First-principles data

- BaBe13 [P-6, No. 174]: r²SCAN density 2.48 g/cm³, energy above competing phases 59 meV/atom, cohesive energy 3.61 eV/atom, states at Fermi level 0.18 per eV per atom
- BaNd18Te21 [P-62m]: r2SCAN+rVV10 density 6.51 g/cm³, energy above competing phases 32 meV/atom, states at Fermi level 0.51 per eV per atom
- GaTi2VO8 [P2/c, No. 13]: r2SCAN+rVV10 density 4.79 g/cm³, energy above competing phases 14 meV/atom, cohesive energy 6.25 eV/atom
- Ba3(O2)4 [I4/mmm, No. 139]: r²SCAN density 4.50 g/cm³, energy above competing phases 48 meV/atom, cohesive energy 4.29 eV/atom